DFT results

formula  symmetry  system  method  remark  result
h-BN  P6₃/mmc  Co interstitial, using elemental reference phases for the atomic chemical potentials  hybrid DFT (HSE06)  a lower state may be missing; a hybrid suits this metal reservoir poorly; not checked against measurements  defect formation energy at mid-gap 2.20 eV; lowest-formation-energy charge state at midgap 1 e; formation energy E_f of the defect with charge +2 for a Fermi level at the top of the valence band -0.78 eV; formation energy E_f of the defect with charge +1 for a Fermi level at the top of the valence band -0.55 eV; formation energy E_f of the defect with charge 0 for a Fermi level at the top of the valence band 3.76 eV; formation energy E_f of the defect with charge -1 for a Fermi level at the top of the valence band 8.58 eV
ferroelectric TaLiO₃  -  Cl interstitial, using elemental reference phases for the atomic chemical potentials  r2SCAN with HSE06 band edges  a lower state may be missing; not checked against measurements  defect formation energy at mid-gap 4.14 eV; lowest-formation-energy charge state at midgap -1 e
rutile SnO₂  -  Ag interstitial, using elemental reference phases for the atomic chemical potentials  hybrid DFT (HSE06)  a lower state may be missing; not checked against measurements  defect formation energy at mid-gap 3.41 eV; lowest-formation-energy charge state at midgap 1 e; formation energy E_f of the defect with charge +3 for a Fermi level at the top of the valence band 0.39 eV; formation energy E_f of the defect with charge +2 for a Fermi level at the top of the valence band 0.72 eV; formation energy E_f of the defect with charge +1 for a Fermi level at the top of the valence band 1.98 eV
wurtzite GaN  P63mc  interstitial F, with the pure elements as reservoirs  r2SCAN with HSE06 band edges  a lower state may be missing; not checked against measurements  defect formation energy at mid-gap 0.23 eV; lowest-formation-energy charge state at midgap -1 e
3C-SiC  -  Si-site Na, using elemental reference phases for the atomic chemical potentials  r2SCAN with HSE06 band edges  not converged with the cell's size; not checked against measurements  defect formation energy at mid-gap 6.98 eV; lowest-formation-energy charge state at midgap 0.00 e
cuprite Cu₂O  -  Cu-site B, using elemental reference phases for the atomic chemical potentials  rev-vdW-DF2 with HSE06 band edges  not checked against measurements  defect formation energy at mid-gap 0.32 eV; lowest-formation-energy charge state at midgap 0.00 e
YAG (Al₅Y₃O₁₂)  Ia-3d  Al-site Zn, substitutional on Wyckoff site 24d with 4 oxygen atoms around it at a mean 1.77 Å, each species in equilibrium with its pure element  rev-vdW-DF2 with HSE06 band edges  not checked against measurements  defect formation energy at mid-gap 4.57 eV; lowest-formation-energy charge state at midgap -1 e
zinc-blende GaAs  F-43m  F on As's site, with the pure elements as reservoirs  rev-vdW-DF2 with HSE06 band edges  not checked against measurements  defect formation energy at mid-gap -1.12 eV; lowest-formation-energy charge state at midgap 0.00 e
3R-MoS2  R3m  interstitial Na, with the pure elements as reservoirs  rev-vdW-DF2 with HSE06 band edges  a lower state may be missing; not checked against measurements  defect formation energy at mid-gap -0.15 eV; lowest-formation-energy charge state at midgap 1 e
cubic Y₂O₃  Ia-3  Y-site C, substitutional on Wyckoff site 24d with 6 oxygen atoms around it at a mean 2.28 Å, each species in equilibrium with its pure element  r2SCAN with HSE06 band edges  not checked against measurements  defect formation energy at mid-gap 9.12 eV; lowest-formation-energy charge state at midgap 1 e
InP  -  Cl interstitial, using elemental reference phases for the atomic chemical potentials  r2SCAN+rVV10 with HSE06 band edges  a lower state may be missing; not checked against measurements  defect formation energy at mid-gap 0.99 eV; lowest-formation-energy charge state at midgap 1 e
tetragonal TiBaO₃  -  Ti-site Ru, using elemental reference phases for the atomic chemical potentials  hybrid DFT (HSE06)  the perfect host is probably unstable at 0 K; a hybrid suits this metal reservoir poorly; not checked against measurements  defect formation energy at mid-gap 6.64 eV; lowest-formation-energy charge state at midgap 1 e; formation energy E_f of the defect with charge +4 for a Fermi level at the top of the valence band 3.99 eV; formation energy E_f of the defect with charge +3 for a Fermi level at the top of the valence band 4.07 eV; formation energy E_f of the defect with charge +2 for a Fermi level at the top of the valence band 4.36 eV; formation energy E_f of the defect with charge +1 for a Fermi level at the top of the valence band 4.95 eV